Q: What does PBEsol on r²SCAN geometries give for one impact of a neutral 35 eV Ar atom on initially bare Si(100), with buckled dimers (p(2×2)), after adding 13.5 F per nm² (incident along the normal, aimed at a point 0.1 Å from the highest Si atom, on a line that passes 1.30 Å from F 0.8 Å above the top and 1.50 Å from F 0.6 Å above the top, slab at 0 K) (remark: not checked against measurements; one trajectory, not a mean)?
A: The lasting energy change (of the relaxed slab and whatever left it, at rest, over the untouched slab and the free projectile) is 2.22 eV.